Crystal; Case; Functional; Remark; Result
SiH₃CH₃* → SiH₂CH₃* + H* on F-precovered, Si-terminated Mo₃Si(110) (17.7 F/nm²); 1.35 nm² cell; harmonic transition-state theory on RPBE//rev-vdW-DF2; "the surface itself rearranges; the layer rearranges into a higher form than its reference, and a lower one may exist; the reactant is unbound in this method, so this means little"; "log10(k_f/s⁻¹) at 200 °C -22.2; log10(k_f/s⁻¹) at 300 °C -16.4; log10(k_f/s⁻¹) at 400 °C -12.3"
splitting of chemisorbed CHOH into adsorbed COH and a hydrogen adatom on Al-terminated NiAl(100); -; harmonic transition-state theory on rev-vdW-DF2; this method missed its lab check on barriers; "log10(k_f/s⁻¹) at 200 °C 0.5; log10(k_f/s⁻¹) at 300 °C 2.8; log10(k_f/s⁻¹) at 400 °C 4.5; log10 of the reverse rate constant in s⁻¹ at 300 °C, per site at unit coverages 3.7"
reaction Mo(PhEt)2* → Mo(PhEt)* + PhEt* on Mo(110) precovered with 4.6 O per nm²; 1.75 nm² cell, PhEt: ethylbenzene; harmonic transition-state theory on r²SCAN+rVV10//rev-vdW-DF2; "the same calculation in rev-vdW-DF2 missed its lab check on clean surfaces' barriers; the path may rise further; only an estimate, as no saddle converged; may be too fast, as any rise to the separated fragments isn't counted"; "log10(k_f/s⁻¹) at 200 °C 3.3; log10(k_f/s⁻¹) at 300 °C 4.8; log10(k_f/s⁻¹) at 400 °C 5.9"
AlCl₃* → AlCl₂* + Cl* on Al-terminated θ-CuAl₂(001) with 6.8 I/nm² preadsorbed; 1.46 nm² cell; harmonic transition-state theory on rev-vdW-DF2; "this method missed its lab check on clean surfaces' barriers; the surface itself rearranges; the saddle has no imaginary mode on a rigid slab; the layer rearranges into a higher form than its reference, and a lower one may exist; may be too fast, as any rise to the separated fragments isn't counted"; "log10(k_f/s⁻¹) at 200 °C 1.0; log10(k_f/s⁻¹) at 300 °C 2.8; log10(k_f/s⁻¹) at 400 °C 4.1"